Q: What does HSE06@PBE give for In2Si2O7 in C2/m?
A: The calculated band gap is 4.44 eV.